Q: What does DFT (r2SCAN) give for HgCrO4 [Cmcm, #63]?
A: The bulk modulus is 49 GPa.

Q: What does DFT (r2SCAN) give for LaTaON2 [Pmc21, #26]?
A: The NN Ta–N separation is 1.92 Å, the NN Ta–O separation is 2.02 Å and the NN La–O separation is 2.45 Å.

Task: estimate the DFT (r2SCAN) result for ZrRhAuZn [I-4m2, #119].
Answer: 450 nm reflectance 49 %, 550 nm reflectance 56 %, 633 nm reflectance 56 % and 650 nm reflectance 55 %

Q: What does DFT (r2SCAN) give for Y2RuAuAl4 [Amm2, #38]?
A: The 4d-projected electron count per Y site in the occupied bands is 2.1, the DOS-weighted average of E − EF over occupied Y 4d states is -2.27 eV, the 4d-projected electron count per Ru site in the occupied bands is 7.6, the DOS-weighted average of E − EF over occupied Ru 4d states is -2.07 eV, the 5d-projected electron count per Au site in the occupied bands is 9.5 and the DOS-weighted average of E − EF over occupied Au 5d states is -5.96 eV.

Q: What does DFT (r2SCAN) give for La2IrZnIn [P21/m, #11]?
A: The average Bader volume of La is 24.4 Å^3, the average Bader volume of Ir is 26.8 Å^3, the average Bader volume of Zn is 19.1 Å^3 and the average Bader volume of In is 34.1 Å^3.

Q: What does DFT (r2SCAN) give for SrAgAl [P21/c, #14]?
A: The imaginary part of the interband dielectric function at 0.5 eV is 51, the imaginary part of the interband dielectric function at 0.75 eV is 50, the imaginary part of the interband dielectric function at 1 eV is 40, the imaginary part of the interband dielectric function at 1.25 eV is 36, the imaginary part of the interband dielectric function at 1.5 eV is 27 and the imaginary part of the interband dielectric function at 2 eV is 12.

Task: estimate the DFT (r2SCAN) result for Zr2AgAl [I4/mmm, #139].
Answer: electric field gradient Vzz at Al -2.23 ×10²¹ V/m², Al quadrupolar asymmetry parameter ηQ 0.00, Al quadrupolar coupling magnitude 7.89 MHz and highest zero-field quadrupole resonance frequency of the Al nuclei 2.37 MHz

Q: What does DFT (r2SCAN) give for CaVRh2 [P4/mmm]?
A: The mean net atomic charge of Ca from Bader analysis is 1.24 e, the mean net atomic charge of V from Bader analysis is 1.23 e and the mean net atomic charge of Rh from Bader analysis is -1.24 e.